Simulation summary

Within r²SCAN, ordered SnPtSTe2.5Se0.5 (No. 8) (remark: doubtful: it relaxed to a cell whose proportions differ from the given one's by over 8%; without LO-TO splitting) is found to have a highest Γ-point phonon frequency of 287 cm^-1. Heusler ScCu2In was studied in GGA-PBEsol (remark: without LO-TO splitting), where its highest Γ-point phonon frequency equals 236 cm^-1. Within HSE, InGa4P3As2 (R3m) (+1% uniaxial strain along [11-20]) (remark: without LO-TO splitting) is found to have a highest Γ-point phonon frequency of 383 cm^-1. Within r²SCAN, ordered Cd0.4Zn0.6S (No. 44) (remark: without LO-TO splitting) is found to have a highest Γ-point phonon frequency of 327 cm^-1.